Compound & Space group & System & Functional & N(E) within ~0.2 eV of EF [states/eV per atom] & Spin polarization near EF [%] & Largest atomic spin magnetic moment [μ_B] \\
\hline
PtMnAs(110) & F-43m & 10.5 Å thick film & DFT-PBEsol & 0.397 & 51.28 & 3.790 \\